Computed values

Task: estimate the DFT-PBEsol result for Li3InAl2S6 (space group I-4) (remark: without LO-TO splitting).
Answer: highest zone-center phonon 470 cm-1

Q: What does PET-OMat-S (machine-learned potential) give for Zn6S5Se (space group P31m)?
A: The mean lattice thermal conductivity at 300 K is 18.42 W/(m K), the lattice thermal conductivity across the c axis at 300 K is 17.87 W/(m K), the lattice thermal conductivity along the c axis at 300 K is 19.52 W/(m K) and the mean lattice thermal conductivity at 300 K with a single isotope of each element is 19.45 W/(m K).

Task: estimate the GLLB-SC result for gold(I) chloride (space group I41/amd).
Answer: hole mass (harmonic mean over directions) 0.593 m_e

Q: What does DFT-PBEsol give for RbNaS (space group P4/nmm) (+1% uniaxial strain along [001], other dimensions held)?
A: The theoretical band gap is 2.30 eV.